DFT results

## orthorhombic ordered SrZr0.25Ti0.75O3 (Pmmm), at 2 GPa
DFT-PBE results
computed minimum vertical band gap: 2.189 eV

## tetragonal ordered Sr0.5Ca0.5TiO3 (P4/mmm)
DFT (LDA) results
computed minimum vertical band gap: 1.962 eV

## As2Se3, sheet, +2.4% uniaxial strain in its plane, at right angles to a shortest lattice vector
DFT-r2SCAN results
computed minimum vertical band gap: 1.057 eV

## hexagonal ordered W0.25Mo0.75Te2 (P-6m2), uniaxial [1-100] strain of +3%, laterally clamped
r2SCAN+rVV10 results
computed minimum vertical band gap: 0.813 eV